DFT results

Calculations on a complex of C-site Cl and a vacancy on the Si sublattice (ClC–VSi) in 4H-silicon carbide (space group No. 186) with hybrid DFT (HSE06) yield a double donor level (2+/+) above E_v of 0.83 eV, a double donor level (2+/+) below E_c of 2.31 eV, a donor level (+/0) above E_v of 1.51 eV, a donor ionization energy (+/0) of 1.63 eV, an acceptor ionization energy (0/-) of 1.91 eV and an acceptor level (0/-) below E_c of 1.23 eV.

Calculations on F vacancy in rutile MgF2 (space group P42/mnm) with DD-RSH-CAM yield a donor level (+/0) above E_v of 10.46 eV, a donor ionization energy (+/0) of 3.78 eV, an acceptor ionization energy (0/-) of 11.71 eV and an acceptor level (0/-) below E_c of 2.53 eV.

With hybrid DFT (HSE06), we obtain for O-site F (FO) in CaP4O11 (space group No. 64) (site (0, 0.13, 0.4), multiplicity 8, Wyckoff letter f) a transition level (+/-) above E_v of 4.33 eV and a transition level (+/-) below E_c of 3.08 eV.

Calculations on Sn on Bi's site in Zr2Pt2GaBi (space group I-42d) with hybrid DFT (HSE06) yield an acceptor ionization energy (0/-) of 0.04 eV and an acceptor level (0/-) below E_c of 1.21 eV.